First-principles data

According to LDA, Nb2CuAl3 (10-10) (No. 194) (13.3 Å thick film) has a mean density of states in a window of roughly ±0.2 eV centred on EF of 0.530 states/eV per atom.
At the LDA level, Al2Mo3W2 (No. 166) (remark: doubtful: it includes the strain energy of another functional's geometry) shows an alloy formation enthalpy from the R-3m parent compounds Al2W5 and Al2Mo5 of -37.08 meV/atom.
According to rVV10, Ta2Ru5Rh (No. 38) has a formation energy per atom of -0.25 eV/atom.
At the r2SCAN level, Ta substituting for Sc in rock-salt ScS (Fm-3m) (1 in 16) shows a unit-cell parameter a of 5.193 Å, an average distance from the dopant site to its 6 nearest neighbors of 2.573 Å and a volume change per atom of -0.925 %.
According to LDA, HfTiSe2Te2 (No. 8) has a theoretical bandgap energy of 0.00 eV.
At the PBEsol level, Hf2GaC (No. 63) shows a theoretical bandgap energy of 0.00 eV.
At the PBEsol level, Sc4ZrPd5 (110) (No. 123) (4.6 Å thick film) shows a mean density of states in a window of roughly ±0.2 eV centred on EF of 0.878 states/eV per atom.
According to PBEsol, a (100) film of SrCo2Ga2 (about 10 Å thick, with Cd for the outermost Ga) has an average distance from each atom to its closest neighbor of 2.464 Å, a distance between the outermost atomic planes of 9.466 Å and a distance from a substituent to the closest unsubstituted atom of the slab of 2.480 Å.
According to PBEsol+DMFT, a substitutional Cr impurity at the Pt site (CrPt) in Li2PtH6 (lithium hexahydridoplatinate(IV)) (No. 225) (substitution level 1/8) has a largest screened d-shell local moment in the paramagnetic phase of 3.187 μB and a maximum instantaneous local moment of a d shell of 3.341 μB.
At the PBEsol level, K2SbBr5 (No. 5) shows a formation energy per atom of -1.30 eV/atom.
At the HSE06+D3(BJ) level, ZrSnS3Se (No. 8) shows a formation energy per atom of -1.11 eV/atom.
According to HSE06+D3, a sheet of LaBrI2 (Cmcm) (1 layer) has an electron affinity of 3.31 eV.
At the WC level, the neutral Se vacancy (VSe) (site 3 of 3) in a sheet of Hf2Pt2S3Se5 (supercell size: 36 atoms) (remark: doubtful) shows an electron affinity of 5.36 eV.
According to r2SCAN, BeZn2S3 (No. 44) has an atomic volume of 17.7 Å3/atom.
According to r2SCAN, FrK2NbO4 (No. 121) has a reciprocal of the direction-averaged inverse hole effective mass of 2.897 m_0.
At the r2SCAN level, the (11-20) surface of PtPd2Au (C2/m) (4.2 Å film) shows a work function φ of 5.00 eV.
At the MS1 level, Bi substituting for In in α′-Ag3In (Pm-3m) (1 in 8) (remark: doubtful) shows a mean density of states in a window of roughly ±0.4 eV centred on EF of 0.322 states/eV per atom.
At the r2SCAN level, SrAl2P2 (No. 194) shows a theoretical largest energy gap near the Fermi level of 0.369 eV and a theoretical HOMO-LUMO gap of 0.369 eV.
According to SevenNet-l3i5 (machine-learned potential), the neutral Sc vacancy (VSc) (next to 2 Al, 4 In and 6 Sc) in Sc5In2Al (No. 139) (32-atom simulation cell, with respect to the elemental phases) has a formation energy of 1.33 eV.
At the r2SCAN level, GaAl3As2Sb2 (No. 160) shows a unit-cell parameter a of 4.194 Å and a cell parameter along the c axis of 41.15 Å.
According to HSE06, CaMgPd (010) (No. 62) (8.6 Å thick film) (remark: doubtful) has a mean density of states in a window of roughly ±0.2 eV centred on EF of 0.402 states/eV per atom.
According to PBEsol, MoFe2Al (110) (No. 225) (6.1 Å thick film) (remark: not the ground state) has a mean density of states in a window of roughly ±0.2 eV centred on EF of 0.972 states/eV per atom and a maximum local spin moment of 0.000 μB.
At the HSE06 level, Hf2Ge (100) (No. 140) (6.5 Å thick film) shows a mean density of states in a window of roughly ±0.2 eV centred on EF of 0.522 states/eV per atom.
According to HISS, F substituting for O (site 7 of 7) in CaMnP2O7 (P-1) (1 in 28) has a theoretical largest energy gap near the Fermi level of 3.667 eV, a theoretical HOMO-LUMO gap of 2.009 eV, a net spin magnetization integrated over the cell of 19 μB and a maximum local spin moment of 4.506 μB.
According to r2SCAN, La6As2SbBiP2 (No. 12) has an atomic volume of 31.3 Å3/atom.
At the r2SCAN+SOC level, LaRuNAs (100) (No. 129) (6.1 Å thick film) shows a theoretical bandgap energy of 0.00 eV.
At the optB86b-vdW level, Si substituting for Ge in Rh3Ge2 (P-3m1) (1 in 12) (remark: doubtful: it includes the strain energy of another functional's geometry) shows a substitution energy E_sub of -0.72 eV.
According to HISS, NaYSSe (11-20) (No. 160) (6.0 Å thick film) has an electron affinity of 2.45 eV.
According to PBEsol, L12 TaRh3 (111) (6.7 Å thick film) has a surface formation energy of 2.80 J/m2.
According to HSE06, LaFeSi3 (No. 107) has a mean density of states in a window of roughly ±0.4 eV centred on EF of 0.336 states/eV per atom.
According to HSE06, CoAu5 (No. 123) has a theoretical bandgap energy of 0.00 eV.
According to HSE06, the neutral Al vacancy (VAl) in SrAl2Te4 (No. 97) (supercell size: 28 atoms) has a theoretical largest energy gap near the Fermi level of 0.684 eV, a theoretical HOMO-LUMO gap of 0.281 eV, a net spin magnetization integrated over the cell of 1 μB and a maximum local spin moment of 0.287 μB.